{"compound": "Na7LiS4", "space_group": "P-43m", "method": "GGA-PBEsol", "v_t (polycrystal) [km s⁻¹]": 3.027, "θ_D from elastic constants [K]": 357.5}
{"compound": "alpha-aluminum hydride", "system": "under biaxial strain of +0.75% in the (0001) plane", "method": "GGA-PBEsol", "v_t (polycrystal) [km s⁻¹]": 5.470, "θ_D from elastic constants [K]": 881.4}
{"compound": "BeZnTe2", "space_group": "P-4m2", "method": "PET-OMAD-S (machine-learned potential)", "v_t (polycrystal) [km s⁻¹]": 2.389, "θ_D from elastic constants [K]": 270.3}
{"compound": "Y3AgIr2", "space_group": "P-3m1", "method": "PET-OMAD-S (machine-learned potential)", "v_t (polycrystal) [km s⁻¹]": 1.952, "θ_D from elastic constants [K]": 239.2}